Computed values

Si(100)-(2×1), with one H on each dimer atom, band of the Hf-N stretch of N bonded to two C and Hf (mixed with the rock of CH3 bonded to N; 2 modes per cell) at the reacting site after the step Si-H* + HfCp(NMe2)3 → Si-Hf(C5H5)(NMe2)2* + HNMe2, 1.2 nm² cell
functional: DFT-PBEsol
remark: not checked against measurements; the product may have lower forms
per-cell infrared absorption intensity for light polarized normal to the surface: 0.5 km/mol